DFT results

- InTe (Fm-3m), Ru substituting for In, 1 in 16: HSE substitution energy E_sub 0.30 eV
- Ca₅In₂ (C2/c, No. 15), mercury on the indium site (Hg_In), 1 in 8: DFT-LDA (remark: doubtful: it includes the strain energy of another functional's geometry) substitution energy E_sub 0.02 eV